Calculated properties

According to PBEsol, tetragonal Rb2HgSe2 (I4/mmm) (remark: doubtful) has a lattice parameter c of 17.02 angstrom.
At the r2SCAN level, tetragonal Mg2YFe2 (I4/mmm) shows a net magnetization of 0.82 Bohr magnetons per atom.
According to LDA, In3Al2Sb2As3 (R3m) (-2% uniaxial strain along [1-100]) has a calculated E_gap of 0.00 eV.
According to PBEsol, rhombohedral Hf2V3Ni (R-3m) (in the Ta2V3Ni lattice) (remark: without LO-TO splitting) has a maximum zone-center phonon frequency (no LO-TO splitting) of 368 cm^-1.